Calculated properties

- BiSn₂AsSe₅ (space group Cmc2₁, #36): PET-OMAD-S (machine-learned potential) mean atomic volume 27.0 Å^3/atom
- Zn₃Mg₂S₄Se (space group I-4m2, #119): r2SCAN meta-GGA mean atomic volume 21.3 Å^3/atom